Crystal & Space group & Functional & Result & experiment \\
\hline
Rb$_2$NaRuBr$_6$ & C2/m & DFT-HSE06 & computed smallest direct gap 2.10 eV & - \\
BeAl$_2$O$_4$ & Pnma & DFT-r2SCAN & theoretical density 3.71 g cm⁻³; cohesive energy 6.42 eV atom⁻¹ & density = 3.75 g/cm³ (chrysoberyl) \\
MoB4 & P63/mmc & DFT-r2SCAN & magnetization M 0.00 μ_B/atom & - \\
BeInAlSiP$_4$ (001) surface & I$\bar{4}$ & DFT-r2SCAN & surface formation energy 1.09 J/m^2 & - \\
NbMo$_3$Co$_4$Si$_4$ & Pm & DFT-r2SCAN & theoretical density 7.99 g cm⁻³; decomposition energy ΔE$_d$ (compound minus competing phases) 31 meV/atom; cohesive energy 5.56 eV atom⁻¹; total density of states (TDOS) at E$_F$ 0.46 per eV per atom & - \\
Ta3Se7 & P-3 & r2SCAN+rVV10 & magnetization M 0.00 μ_B/atom & - \\
Ta$_3$C (10$\bar{1}$0) surface & P6$_3$/mmc & DFT-r2SCAN & surface formation energy 2.48 J/m^2 & - \\
Sr$_3$Ru$_4$O$_{16}$ & P$\bar{4}$ & r2SCAN+U & theoretical density 4.34 g cm⁻³; decomposition energy ΔE$_d$ (compound minus competing phases) 111 meV/atom; total density of states (TDOS) at E$_F$ 0.31 per eV per atom & - \\